{"compound": "NbCaF₆", "space_group": "R-3m", "method": "PET-OMat corrected by r2SCAN", "CTE anisotropy Δα (max − min over a, b and c) between 300 K and 800 K, from MD using a DFT-corrected force field [ppm/°C]": 0.1}